Calculated properties

CsHg2InCl4 in P1, #1 / r2SCAN+rVV10 / average electron effective mass 1.20 m_e
Ba2LaTaO6 in C2/m / DFT-r2SCAN / average electron effective mass 0.81 m_e